| formula | case | theory | remark | result |
|---|---|---|---|---|
| (2×2)-O_hcp/Ru(0001) at θ_O = 0.25 | surface Ru atom (bonded to 9 Ru, and to C of the adsorbate; 1.1 Å below the adsorbate-free surface's top heavy atom) beside intact adsorbed CF, adsorption density 0.99 nm⁻² | r2SCAN ΔSCF on r2SCAN+rVV10 geometries | its lab check passed, but had no case like this; at best metastable, as a reacted form is lower | Ru 3d5/2 core-level binding energy relative to EF (calibrated against one experimental peak) 279.59 eV; Ru 3d5/2 CLS relative to the substrate component -0.41 eV; initial-state part of BE(Ru 3d5/2) − BE(substrate Ru 3d5/2) -0.35 eV; Ru 3d5/2 final-state shift vs. the substrate line -0.06 eV |
| adsorbate-free Al(111) | Ru atom (in O3Ru; bonded to 3 O, and to Al of the surface) of reacted RuO4 (split into O3Ru (on Al) and O (on Al)), adsorption density 0.91 nm⁻² | r2SCAN ΔSCF on r2SCAN+rVV10 geometries | its lab check passed, but had no case like this; its calibration, in a metal, may not carry over; other products may be lower; less sure for a transition metal in a compound | Ru 3d5/2 core-level binding energy relative to EF (calibrated against one experimental peak) 280.53 eV |